First-principles data

At the AM05 level, ordered BeTe0.25S0.75 (space group P-43m, No. 215) (remark: doubtful: it includes the strain energy of another functional's geometry) shows an energy of mixing from BeTe and BeS in the F-43m structure of 83.99 meV/atom.
At the LDA level, ordered BeTe0.5S0.5 (space group P-4m2, No. 115) (remark: doubtful: it includes the strain energy of another functional's geometry) shows an energy of mixing from BeTe and BeS in the F-43m structure of 98.79 meV/atom.